DFT (PBE) predicts that the (110) surface of Pb5S4Te (I4/m) (6.7 Å film) has an E_vac − E_VBM of 4.2 eV. DFT (PBE) gives the (11-20) facet of ordered In0.5Al0.5N (P3m1, #156) (6.6 Å thick) an E_vac − E_VBM of 5.4 eV. SCAN predicts that an atomically thin sheet of ordered Sn0.5Ge0.5S0.5Se1.5 (Pm, #6) (1 ML) (remark: doubtful) has an E_vac − E_VBM of 6.0 eV. DFT (PBEsol) predicts that a sheet of Si3H has an E_vac − E_VBM of 4.9 eV. DFT (PBEsol) gives the (100) surface of MgGeO3 (C2/m) (6.2 Å film) an E_vac − E_VBM of 7.9 eV. DFT (PBE) predicts that the (11-20) facet of BaSnF6 (barium hexafluorostannate) (R-3, #148) (11.4 Å thick) has an E_vac − E_VBM of 9.2 eV. PBE+D3 gives the (11-20) facet of ordered In0.5Ga0.5P0.5As0.5 (R3m, #160) (8.3 Å thick) an E_vac − E_VBM of 5.1 eV. DFT-LDA predicts that a sheet of W2S3Se (Cm) (2 layers) (remark: doubtful) has an E_vac − E_VBM of 5.3 eV. DFT (PBE) gives the (11-20) facet of ordered Ga0.75Al0.25N (P3m1, #156) (4.8 Å thick) an E_vac − E_VBM of 5.5 eV. LAK gives a sheet of InGaSSe (remark: doubtful) an E_vac − E_VBM of 6.1 eV. HSE06@PBE predicts that the (11-20) facet of SiC3 (R3m, #160) (5.6 Å thick) has an E_vac − E_VBM of 5.6 eV. HSE06@PBE gives the (110) surface of zinc-blende InP (F-43m) (16.6 Å film) an E_vac − E_VBM of 5.6 eV. As measured, it has an ionisation energy of 5.68 eV (single crystal, (110) face, photoelectric threshold). revPBE+D3(BJ) predicts that the (0001) surface of ilmenite-type MgSnO3 (R-3) (4.7 Å film) has an E_vac − E_VBM of 5.7 eV. DFT (PBE) gives the (001) facet of Mg2ZnO3 (Immm, #71) (4.5 Å thick) an E_vac − E_VBM of 3.9 eV. DFT-LDA gives an atomically thin sheet of CdI2-type hafnium disulfide (1 ML) an E_vac − E_VBM of 6.5 eV. DFT (PBE) gives a neutral Sn vacancy in a sheet of SnSe2 (36-atom cell) an E_vac − E_VBM of 5.6 eV. r2SCAN meta-GGA predicts that an atomically thin sheet of BiSb3Te6 has an E_vac − E_VBM of 5.3 eV. DFT (PBEsol) gives a sheet of Ga6Te3Se2S (remark: doubtful) an E_vac − E_VBM of 5.4 eV. DFT (PBEsol) predicts that an atomically thin sheet of LuTlPI (remark: doubtful) has an E_vac − E_VBM of 5.3 eV. PBE+D3 predicts that an atomically thin sheet of ordered In0.5Ga0.5S (P-3m1, #164) (2 layers thick) has an E_vac − E_VBM of 5.9 eV. r2SCAN0 gives an atomically thin sheet of CdCl2-type nickel(II) chloride (1 ML) an E_vac − E_VBM of 9.0 eV. DFT (PBE) predicts that a sheet of GaS has an E_vac − E_VBM of 6.3 eV. DFT (PBEsol) predicts that the (100) facet of LaSbTe (P4/nmm, #129) (8.7 Å thick) has an E_vac − E_VBM of 4.4 eV. DFT-LDA predicts that the (001) facet of KSbS2 (C2/c, #15) (14.8 Å thick) has an E_vac − E_VBM of 5.0 eV. HSE06 hybrid DFT gives an atomically thin sheet of Zr2TiSe6 an E_vac − E_VBM of 5.9 eV. DFT (PBEsol) gives the (11-20) surface of ScY2AlO6 (P-6m2) (7.1 Å film) an E_vac − E_VBM of 5.1 eV. r2SCAN meta-GGA gives the (10-10) facet of Mg3Zn2CdO6 (P31m, #157) (5.0 Å thick) an E_vac − E_VBM of 6.1 eV. revPBE+D3(BJ) predicts that an atomically thin sheet of ordered BiSbSe0.5Te2.5 (remark: doubtful) has an E_vac − E_VBM of 5.1 eV. DFT (PBEsol) predicts that the (001) facet of CsSbO2 (C2/c, #15) (9.4 Å thick) has an E_vac − E_VBM of 4.4 eV. PBE+D2 predicts that a sheet of Sc2Te3 (R-3m) (3 layers) has an E_vac − E_VBM of 5.1 eV. PBEsol+D3 gives the (010) facet of alpha-lanthanum sesquisulfide (8.2 Å thick) an E_vac − E_VBM of 4.7 eV. DFT (PBE) gives the (001) facet of AlTaO4 (aluminum tantalate) (C2/m, #12) (12.3 Å thick) an E_vac − E_VBM of 6.8 eV.